Computed values

Calculations on monoclinic ordered Al0.75Ga0.25N (Pm) with GGA-PBE yield a cell volume per atom of 10.9 A^3/atom. Calculations on monoclinic ordered W0.75Mo0.25STe (Pm) with r2SCAN+D3(BJ) yield an E_f of -0.50 eV/atom. Calculations on tetragonal tantalum vanadium nitride (TaVN2) (P4/mmm) with TPSS (remark: not the ground state; doubtful) yield a near-Fermi-level density of states (DOS, window half-width ≈ 0.2 eV) of 0.693 states/eV per atom and an avg. Fermi velocity vF of 4.770 10⁵ m/s. With GGA-PBE, we obtain for Sn3Ge3Si4 (Imm2) (-0.75% biaxial strain in the (001) plane) a cell volume per atom of 25.5 A^3/atom.